Calculated properties

r2SCAN predicts that ordered Mg0.25Hg0.25Zn0.5O (I-42m) has an a-axis lattice thermal conductivity at 300 K (r2SCAN, phonon BTE) of 4.85 W/(m K), a lattice thermal cond. κ_latt ∥ b (T = 300 K, r2SCAN, Boltzmann eq.) of 4.85 W/(m K), a κ_ph ∥ c (300 K, BTE, r2SCAN) of 2.94 W/(m K), a mean free path above which phonons carry half of the heat at 300 K (Boltzmann transport, r²SCAN) of 12.4 nm, a direction-averaged phonon thermal conductivity of the isotopically pure crystal at 300 K from the Boltzmann transport equation with r2SCAN of 4.35 W/(m K) and a 4ph scattering rate Γ_4ph normalised by the total rate for heat-carrying modes at 300 K (BTE with r2SCAN force constants) of 25.0 %. r2SCAN gives Y3InS6 (Pnnm) an a-axis lattice thermal conductivity at 300 K (r2SCAN, phonon BTE) of 1.03 W/(m K), a lattice thermal cond. κ_latt ∥ b (T = 300 K, r2SCAN, Boltzmann eq.) of 1.12 W/(m K), a κ_ph ∥ c (300 K, BTE, r2SCAN) of 2.63 W/(m K), a mean free path above which phonons carry half of the heat at 300 K (Boltzmann transport, r²SCAN) of 7.5 nm, a direction-averaged phonon thermal conductivity of the isotopically pure crystal at 300 K from the Boltzmann transport equation with r2SCAN of 1.60 W/(m K) and a 4ph scattering rate Γ_4ph normalised by the total rate for heat-carrying modes at 300 K (BTE with r2SCAN force constants) of 10.3 %. r2SCAN predicts that orthorhombic MgGeN2 has an a-axis lattice thermal conductivity at 300 K (r2SCAN, phonon BTE) of 62.63 W/(m K), a lattice thermal cond. κ_latt ∥ b (T = 300 K, r2SCAN, Boltzmann eq.) of 66.15 W/(m K), a κ_ph ∥ c (300 K, BTE, r2SCAN) of 67.66 W/(m K), a mean free path above which phonons carry half of the heat at 300 K (Boltzmann transport, r²SCAN) of 281.6 nm, a direction-averaged phonon thermal conductivity of the isotopically pure crystal at 300 K from the Boltzmann transport equation with r2SCAN of 72.29 W/(m K) and a 4ph scattering rate Γ_4ph normalised by the total rate for heat-carrying modes at 300 K (BTE with r2SCAN force constants) of 2.0 %. r²SCAN+rVV10 gives Y2Te3 (Fddd) an a-axis lattice thermal conductivity at 300 K (r2SCAN, phonon BTE) of 2.82 W/(m K), a lattice thermal cond. κ_latt ∥ b (T = 300 K, r2SCAN, Boltzmann eq.) of 3.12 W/(m K), a κ_ph ∥ c (300 K, BTE, r2SCAN) of 2.76 W/(m K), a mean free path above which phonons carry half of the heat at 300 K (Boltzmann transport, r²SCAN) of 73.6 nm, a direction-averaged phonon thermal conductivity of the isotopically pure crystal at 300 K from the Boltzmann transport equation with r2SCAN of 2.93 W/(m K) and a 4ph scattering rate Γ_4ph normalised by the total rate for heat-carrying modes at 300 K (BTE with r2SCAN force constants) of 5.1 %.